formula  symmetry  system  functional  computed E_g (Ga-filled) [eV]
BaSrCu2  Pmmn  element: Ga  r2SCAN meta-GGA  0.00